First-principles data

## Ta_2 cluster on clean NiSi(010), Miller index in the Pnma setting (b = shortest axis), minimum-energy geometry found, adsorbate–surface reaction allowed
r2SCAN+rVV10 results
remark: may include a change of the surface itself; it reacts with the surface, and a lower structure may well be missing; the thin slab distorts; the surface is metastable, as it has a lower form
d_min to surface Si: 2.47 angstrom
net atomic charge summed over the cluster, Bader method: 2.25 e